First-principles data

IrLiSe2 (P-3m1) was studied in PBEsol, where its formation enthalpy equals -0.65 eV per atom.

SiC3 (P31m) was studied in PBEsol, where its formation enthalpy equals 0.29 eV per atom.

Within MS2, BaSBr (Immm) (remark: doubtful: it includes the strain energy of another functional's geometry) is found to have a formation enthalpy of -2.02 eV per atom.

AlIrMoW (Pmmm) was studied in r2SCAN, where its formation enthalpy equals -0.30 eV per atom.

MgHgS2 (R-3m) was studied in PET-OMAD-S+D3(BJ) (machine-learned potential), where its formation enthalpy equals -0.84 eV per atom.

Within HSE06, YSi2TaSe8 (I-4m2) (remark: doubtful: it includes the strain energy of another functional's geometry) is found to have a formation enthalpy of -0.73 eV per atom.

Within r2SCAN, ZnCaBaAs2 (Cmc2_1) is found to have a formation enthalpy of -1.20 eV per atom.

Within SevenNet-0 (machine-learned potential), Al5P3AsSb (R3m) is found to have a formation enthalpy of -0.49 eV per atom.

AgLaMgSi2 (I-4m2) was studied in LDA, where its formation enthalpy equals -0.53 eV per atom.

Ag2LaZn (R-3m) was studied in WC, where its formation enthalpy equals -0.20 eV per atom.

GaInK2H4 (Amm2) was studied in PET-OMAD-S+D3(BJ) (machine-learned potential), where its formation enthalpy equals -0.21 eV per atom.

Lu4Ir2AgAuC2 (I4/mmm) was studied in PBEsol, where its formation enthalpy equals -0.60 eV per atom.

Cd2Mg2TeS3 (Pm) was studied in HSE06 (remark: doubtful: it includes the strain energy of another functional's geometry), where its formation enthalpy equals -0.99 eV per atom.

Within RPA@r2SCAN, Al2B4AsP5 (Cm) is found to have a formation enthalpy of -0.31 eV per atom.

SnCu2SiP4 (I-4) was studied in PBEsol, where its formation enthalpy equals -0.08 eV per atom.

Lu4S4TeSe (C2/m) was studied in SG4, where its formation enthalpy equals -1.81 eV per atom.